Computed values

reaction Rh(CH2CHCH2)(CO)2* → Rh(CO)2* + CH2CHCH2* on Si-terminated MnP-type RhSi(011) (axes b < a < c) precovered with 3.8 CH2CHCH2 per nm², 1.58 nm² of surface per periodic cell by rev-vdW-DF2 (remark: the layer has a lower arrangement that the search missed; the saddle has no imaginary mode on a rigid slab; the surface itself rearranges) -> breaking Rh-C bond distance at the TS 3.21 angstrom, net atomic Bader charges summed over the adsorbate in the transition state -1.36 e, ΔZPE‡ (forward) -0.07 eV
reaction Rh(CH2CHCHCH2)(Cp)* + H* → Rh(CH2CHCHCH2)* + CpH* on Rh(111) precovered with 12.7 H per nm², 1.57 nm² of surface per periodic cell by rev-vdW-DF2 (remark: the barrier may be too low, as DFT didn't follow the whole path) -> breaking Rh-C bond distance at the TS 2.40 angstrom, C-H bond length in the transition state (forming bond) 1.60 angstrom, abs(ν_imag) at the TS, rigid slab 567 cm-1, net atomic Bader charges summed over the adsorbate in the transition state 0.18 e, ΔZPE‡ (forward) -0.02 eV